DFT results

1. TaRuO4 in P2_1/c, No. 14: MACE-MPA-0 (machine-learned potential) average volume per atom 11 Å3/atom
2. ordered ScIn0.5Ga0.5O3 in R3, No. 146: MACE-MPA-0 (machine-learned potential) frequency of the lowest Γ-point optical mode (negative values denote imaginary frequencies) 150.5 cm^-1